H_O in a-InGaSnZnO (In:Ga:Sn:Zn = 2:1:1:2), Ga-bound H in charge state -1, bond length 1.58 Å, min. H···O separation 2.82 Å; r²SCAN (remark: a learned potential made the glass; this method's wavenumbers just missed their lab check); wavenumber of the stiffest harmonic H mode 1781 1/cm; H Bader charge -0.45 e
Ge monovacancy in the vicinity of the Si0.75Ge0.25(110)/SiO2 interface with Si0.75Ge0.25 epitaxially strained to Si, in the Si0.75Ge0.25, 6.8 Å away from interface 1, site bonded to 1 germanium and 3 silicon atoms; HISS (remark: one site in one model; a nearby site is lower; a lower state of another sort isn't counted; the same calculation in HSE06 missed its lab check); energy of the 0/-1 transition level relative to the valence-band edge of Si0.75Ge0.25 0.66 eV; energy of the -1/-2 transition level relative to the valence-band edge of Si0.75Ge0.25 0.86 eV
Si-substituted Pbca Hf0.75Zr0.25O2 (antipolar orthorhombic), Si/(all cations) = 6.25%, σ = 0, single SQS configuration, Hf23Zr7Si2O64; HSE06 on r2SCAN+rVV10 geometries (remark: not checked against measurements); total energy relative to the ferroelectric orthorhombic phase (Pca21) 23.1 meV per formula unit
reaction of [RhCl2(H2O)4]⁺ with Cl⁻ in water to give dissolved [RhCl3(H2O)3] and H2O; ωB97M-V/C-PCM//B3LYP-D4 with no outer waters (remark: the same calculation in ωB97M-V/SMD missed its lab check); base-10 logarithm of the binding constant K at 25 °C 9.8
the aqueous cleavage of the Si-Ge bond of Si(OH)3-Ge(GeH3)3 (a cluster model of SiGe) by F⁻, 3 further explicit waters, etchant at 1 mol/L, associative path; ωB97M-V/SMD//B3LYP-D4 (remark: this method missed its lab check); ΔEel(separated reactants → reactant complex) -63.1 kJ mol⁻¹; ΔE‡_el (separated reactants → TS1, Si-F bond formation) -45.1 kJ mol⁻¹; electronic energy ΔE of the first intermediate (an adduct) with the separated reactants as zero -64.2 kJ mol⁻¹; electronic energy of TS2 (Si-Ge bond cleavage) relative to the separated reactants -54.6 kJ mol⁻¹; Eel(INT2, bond cleaved, new group on the center) − Eel(separated reactants) -95.8 kJ mol⁻¹; relative electronic energy of TS3 (H transfer, separated reactants set to zero) -56.1 kJ mol⁻¹
bare (010)-oriented β-Ga2O3 surface, Ga atom (in C2H6Ga; bonded to 2 C, and to 2 O of the surface) of reacted GaMe3 (split into C2H6Ga (on O) and CH3 (on Ga)), 0.73 nm⁻² coverage; PBEsol ΔSCF on r2SCAN+rVV10 geometries (remark: its lab check passed, but had no case like this; the surface is metastable, as it has a lower form; its calibration, in a metal, may not carry over; other products may be lower); EB(Ga 2p3/2) (adsorbate-free surface E_vac = 0, calibrated to one experimental line) 1122.77 eV
otherwise clean InAs(001)-β2(2×4), reaction C2H5* → C2H5(g) (desorption of a radical) at a surface In atom at the trench's edge, a neighbouring As bears nothing, 2.96 nm² cell; r2SCAN+rVV10; length of the In-C bond before it breaks 2.18 Å
amorphous In-Zn oxide (In:Zn = 1:3), In atom (with a share of the trapped electrons; neighbours O at 2.20, 2.28, 2.29, 2.30 and 2.47 Å; nearest metal Zn at 2.68 Å; 2.16 Å from the defect) at an O vacancy holding one H (charge -1; as H on metal; the missing O was bonded to 1 In and 3 Zn; nearest metals Zn at 1.9 Å, Zn at 2.0 Å, Zn at 2.1 Å, In at 2.2 Å and Zn at 3.1 Å); LAK on r2SCAN geometries (remark: such values missed their lab check, which had only other elements; a learned potential made the glass; it may ionize in a larger cell; metals trap two of the electrons, and in HSE06 such forms are almost never as stable as charge +1); C_Q (e²qQ/h) of ¹¹⁵In -259 MHz; quadrupolar asymmetry parameter ηQ 0.51